DFT results

DFT (PBEsol) predicts that the (001) surface of Co2Rh (space group Immm, no. 71) (7.7 Å film) has an average nearest-neighbor distance ⟨dNN⟩ of 2.448 angstrom, a vertical distance between the film's topmost and bottommost nuclei of 6.094 angstrom and a minimum interatomic distance of 2.439 angstrom.
DFT (PBEsol) gives the (001) surface of rock-salt LiBr (space group Fm-3m) (10.8 Å film) an average nearest-neighbor distance ⟨dNN⟩ of 2.618 angstrom, a vertical distance between the film's topmost and bottommost nuclei of 8.263 angstrom and a minimum interatomic distance of 2.568 angstrom.
DFT (r2SCAN) gives the (100) surface of Cl2Sr (space group Pnnm, no. 58) (6.6 Å film) an average nearest-neighbor distance ⟨dNN⟩ of 2.823 angstrom, a vertical distance between the film's topmost and bottommost nuclei of 5.556 angstrom and a minimum interatomic distance of 2.813 angstrom.
DFT (PBEsol) predicts that the (001) surface of O2Ti(B) (18.8 Å film) has an average nearest-neighbor distance ⟨dNN⟩ of 1.854 angstrom, a vertical distance between the film's topmost and bottommost nuclei of 17.16 angstrom and a minimum interatomic distance of 1.766 angstrom.
DFT (r2SCAN) gives a nanosheet of S3Zr an average nearest-neighbor distance ⟨dNN⟩ of 2.339 angstrom, a vertical distance between the top and bottom atoms of 5.904 angstrom, an a-axis length of 3.649 angstrom, a unit-cell edge length b of 5.187 angstrom and a Zr–neighbour distance averaged over the 8 closest atoms of 2.648 angstrom.
DFT (PBEsol) predicts that the (100) surface of AlCuRu2 (space group Pmn2_1, no. 31) (4.3 Å film) has an average nearest-neighbor distance ⟨dNN⟩ of 2.488 angstrom, a vertical distance between the film's topmost and bottommost nuclei of 2.457 angstrom and a minimum interatomic distance of 2.408 angstrom.
DFT (PBEsol) gives the (001) surface of BCo3 (space group Pnma, no. 62) (4.3 Å film) an average nearest-neighbor distance ⟨dNN⟩ of 1.939 angstrom, a vertical distance between the film's topmost and bottommost nuclei of 3.321 angstrom and a minimum interatomic distance of 1.922 angstrom.
DFT (PBEsol) gives the (11-20) surface of C2GeSn3 (space group P3m1, no. 156) (5.7 Å film) an average nearest-neighbor distance ⟨dNN⟩ of 2.083 angstrom, a vertical distance between the film's topmost and bottommost nuclei of 5.018 angstrom and a minimum interatomic distance of 1.390 angstrom.
DFT (PBE) predicts that the (100) surface of TiNbO4 (space group I-4m2) (5.9 Å film) has an average nearest-neighbor distance ⟨dNN⟩ of 1.908 angstrom, a vertical distance between the film's topmost and bottommost nuclei of 4.773 angstrom and a minimum interatomic distance of 1.804 angstrom.
DFT (PBEsol) predicts that the (110) surface of L10 AuCu (space group P4/mmm, no. 123) (12.0 Å film) has an average nearest-neighbor distance ⟨dNN⟩ of 2.655 angstrom, a vertical distance between the film's topmost and bottommost nuclei of 10.01 angstrom and a minimum interatomic distance of 2.633 angstrom.
DFT (PBE) predicts that the (11-20) surface of AsBBiIn (space group R3m, no. 160) (8.3 Å film) has an average nearest-neighbor distance ⟨dNN⟩ of 2.279 angstrom, a vertical distance between the film's topmost and bottommost nuclei of 7.086 angstrom and a minimum interatomic distance of 1.997 angstrom.
DFT (r2SCAN) predicts that the (11-20) surface of rhombohedral LiNbO3 (space group R3c, no. 161) (7.7 Å film) has an average nearest-neighbor distance ⟨dNN⟩ of 1.873 angstrom, a vertical distance between the film's topmost and bottommost nuclei of 7.943 angstrom and a minimum interatomic distance of 1.754 angstrom.
DFT (PBEsol) predicts that the (010) surface of AuCuSb (space group Pmm2, no. 25) (14.7 Å film) has an average nearest-neighbor distance ⟨dNN⟩ of 2.640 angstrom, a vertical distance between the film's topmost and bottommost nuclei of 13.13 angstrom and a minimum interatomic distance of 2.436 angstrom.
DFT (PBEsol) predicts that the (100) surface of Pb2SSe (space group P4/nmm, no. 129) (4.3 Å film) has an average nearest-neighbor distance ⟨dNN⟩ of 2.757 angstrom, a vertical distance between the film's topmost and bottommost nuclei of 2.135 angstrom and a minimum interatomic distance of 2.707 angstrom.
DFT (PBEsol) gives a (0001) film of AuAg3 (about 9 Å thick, with Mg for the outermost Ag) an average nearest-neighbor distance ⟨dNN⟩ of 2.844 angstrom, a vertical distance between the top and bottom atoms of 7.193 angstrom and a shortest interatomic distance between a substituted site and the remainder of the film of 2.827 angstrom.
DFT (PBEsol) gives the (0001) surface of hexagonal Si2V (6.3 Å film) an average nearest-neighbor distance ⟨dNN⟩ of 2.481 angstrom, a vertical distance between the film's topmost and bottommost nuclei of 4.339 angstrom and a minimum interatomic distance of 2.433 angstrom.
DFT (PBEsol) predicts that the (11-20) surface of NaSbSeTe (space group R3m, no. 160) (8.4 Å film) has an average nearest-neighbor distance ⟨dNN⟩ of 2.734 angstrom, a vertical distance between the film's topmost and bottommost nuclei of 6.532 angstrom and a minimum interatomic distance of 2.590 angstrom.
DFT (PBE) gives a film with its surfaces parallel to the (100) planes of O2Si (about 8 Å thick, with S for the outermost O) an average nearest-neighbor distance ⟨dNN⟩ of 1.829 angstrom, a vertical distance between the top and bottom atoms of 9.236 angstrom and a shortest interatomic distance between a substituted site and the remainder of the film of 2.068 angstrom.
DFT (PBE) gives the (10-10) surface of NiPtTe2 (space group P-3m1, no. 164) (3.6 Å film) an average nearest-neighbor distance ⟨dNN⟩ of 2.672 angstrom, a vertical distance between the film's topmost and bottommost nuclei of 2.044 angstrom and a minimum interatomic distance of 2.659 angstrom.
DFT-LDA predicts that the (001) surface of B20 GeRu (7.2 Å film) has an average nearest-neighbor distance ⟨dNN⟩ of 2.442 angstrom, a vertical distance between the film's topmost and bottommost nuclei of 5.691 angstrom and a minimum interatomic distance of 2.434 angstrom.
DFT (PBE) predicts that the (010) surface of AlInN5Sc3 (space group Imm2, no. 44) (9.0 Å film) has an average nearest-neighbor distance ⟨dNN⟩ of 2.173 angstrom, a vertical distance between the film's topmost and bottommost nuclei of 6.937 angstrom and a minimum interatomic distance of 2.080 angstrom.
DFT (PBEsol) gives the (100) surface of AsPRu2 (space group Pmn2_1, no. 31) (9.6 Å film) an average nearest-neighbor distance ⟨dNN⟩ of 2.325 angstrom, a vertical distance between the film's topmost and bottommost nuclei of 8.377 angstrom and a minimum interatomic distance of 2.207 angstrom.
DFT (PBE) gives the (110) surface of InBi (space group F-43m) (12.1 Å film) an average nearest-neighbor distance ⟨dNN⟩ of 2.948 angstrom, a vertical distance between the film's topmost and bottommost nuclei of 10.25 angstrom and a minimum interatomic distance of 2.928 angstrom.
DFT (PBEsol) gives the (001) surface of C49 HfSi2 (space group Cmcm) (3.6 Å film) an average nearest-neighbor distance ⟨dNN⟩ of 2.492 angstrom, a vertical distance between the film's topmost and bottommost nuclei of 2.121 angstrom and a minimum interatomic distance of 2.371 angstrom.